Formula	System	Theory	Remark	Result
pristine molybdenum (110) substrate	O atom (bonded to C and Si) of intact adsorbed SiPh(OMe)3, surface coverage 0.65 nm⁻²	r2SCAN+rVV10	-	oxygen–carbon bond length 1.42 Å; oxygen–silicon bond length 1.64 Å; vertical distance above the highest heavy atom of the adsorbate-free surface 4.5 Å
bare Cu(110)	O atom (in C6H5CoO; bonded to C) of the adsorbed product of the step CoCp(CO)2 → Co(C5H5)(CO)* + CO*, coverage 0.93 per nm²	r2SCAN+rVV10	the product may have lower forms	oxygen–carbon bond length 1.18 Å; vertical distance above the highest heavy atom of the adsorbate-free surface 2.4 Å